Mo3Nb2 in #12, (1 0 0)-oriented surface, 19.6-Å-thick slab; PET-MAD-S 1.6 (machine-learned potential); γ_surf: 2.89 J/m^2
MnKS2 in #15, (0 0 1)-oriented surface, 9.7-Å-thick slab; revPBE (remark: doubtful: it includes the strain energy of another functional's geometry); γ_surf: 0.44 J/m^2
low cristobalite (SiO2), (0 0 1)-oriented surface, 5.3-Å-thick slab; MACE-MPA-0 (machine-learned potential); γ_surf: 1.90 J/m^2 [experimental value: SiO2 (amorphous): mean surface energy = 0.259 J/m² (296 K, surface enthalpy, dried precipitated silica gel, heat of solution calorimetry)]
In4K in #139, (1 0 0)-oriented surface, 9.9-Å-thick slab; r²SCAN+D3(BJ) (remark: doubtful: it includes the strain energy of another functional's geometry); γ_surf: 0.59 J/m^2
CaC2-II in C2/c, (010) surface, 6.1 Å film; GGA-PBE (remark: doubtful: it includes the strain energy of another functional's geometry); γ_surf: 0.88 J/m^2
CuYAsP in #129, (1 0 0)-oriented surface, 3.8-Å-thick slab; PET-OMAD-S (machine-learned potential); γ_surf: 1.24 J/m^2
TaTiSi4 in #11, (0 1 0)-oriented surface, 3.6-Å-thick slab; DFT-LDA (remark: doubtful: it includes the strain energy of another functional's geometry); γ_surf: 1.97 J/m^2
RuMoSi in #216, (1 1 0)-oriented surface, 8.1-Å-thick slab; PET-OMat-S (machine-learned potential); γ_surf: 2.29 J/m^2
B27 TiSi, (0 0 1)-oriented surface, 12.4-Å-thick slab; GGA-PBEsol; γ_surf: 2.72 J/m^2
Au in #225, (1 1 1)-oriented surface, 7.1-Å-thick slab; EAM (force field); γ_surf: 0.79 J/m^2 [experimental value: Au (Fm-3m): mean surface energy = 1.41 J/m² (near melting point)]
AlIn2P2Sb in #44, (1 0 0)-oriented surface, 8.4-Å-thick slab; PET-OMat-S (machine-learned potential); γ_surf: 0.49 J/m^2
rutile GeO2 in #136, (1 0 0)-oriented surface, 8.9-Å-thick slab; GGA-PBEsol; γ_surf: 1.05 J/m^2